## TiVO4 (space group P42/m)
HSE06 results
theoretical energy band gap: 1.8 eV

## calcium pyroarsenate (Ca2As2O7) (space group Pnma)
r2SCAN results
B0: 66 GPa

## Li3Zn2Be2Al3S10 (space group P1)
r²SCAN, without spin-orbit coupling, over all directions results
me*: 0.44 m₀

## Li2WReN4 (space group Pmma)
r2SCAN results
ρ_calc: 9.74 g/cm³
energy above the convex hull of competing phases: 32 meV/atom
atomisation energy per atom: 5.40 eV per atom
Fermi-level density of states: 0.20 per eV per atom

## Zr3Si2S (space group Pmmn)
r2SCAN results
volume per atom: 18 Å³ per atom

## zinc phosphorus trisulfide (Zn2P2S6) (space group C2/m), (11-2) facet
r2SCAN results
specific surface energy: 0.1 J m⁻²

## La5ON4 (space group I4/m)
r²SCAN+rVV10 results
volume per atom: 18 Å³ per atom

## AlMo3Si2ON8H3 (space group Cm)
r²SCAN+D4 results
B0: 138 GPa